Calculated properties

At the r²SCAN+rVV10//rev-vdW-DF2 level, the reaction cyclo[C(CH2CH3)(SiCl2)CHCHCHCH]* → (EtCp)* + SiCl2* on Ni/Si-terminated NiSi(010) (axes b < a < c) (remark: the same calculation in rev-vdW-DF2 missed its lab check) shows an Ea from the adsorbed reactant of 1.17 eV.

According to r²SCAN+rVV10//rev-vdW-DF2, CH₃CH₂OH* → CH₃CH₂O* + H* on acac-precovered Ir(111) (3.1 acac/nm²) (1.61 nm² cell, acac: acetylacetonate) (remark: the same calculation in rev-vdW-DF2 missed its lab check on clean surfaces' barriers; the layer has a lower arrangement that the search missed; the layer rearranges into a lower form than its reference; the search may have missed a lower arrangement of the layer) has an Ea from the adsorbed reactant of 0.80 eV.